Simulation summary

Zn₂Mn₆BN in Fm3̄m; r2SCAN; formation energy: -0.25 eV per atom
(101̄4)-oriented ZrCaP₂ surface in R3̄m; PET-MAD, on structures that it relaxed and DFT didn't (remark: on (10−14), O next to Zr, H to P); energy of H2O's fragments side by side by a learned potential, which relaxed the structures: -0.67 eV
RbHfAsS in P21/m, start: r²SCAN; G0W0 from r2SCAN; least direct gap by G0W0 from r2SCAN: 1.11 eV; excess of the least direct gap over the band gap by G0W0 from r2SCAN: 0.00 eV
LiAlS2 in I-42d; r2SCAN; volume: 19.8 Å³ per atom
Ca5Lu2O8 in Immm; HSE06; calculated band gap: 4.76 eV
Bi₄AuMn in P2₁/c; r2SCAN; formation energy: 0.05 eV per atom
RbLa4InTe4 in C2/m, (11-1) surface; r2SCAN+rVV10; surface energy: 0.83 J/m²
FeBiO₄ in P2/c, start: HSE06; DFT (HSE06); band gap of the HSE06 run from which G0W0 starts: 1.34 eV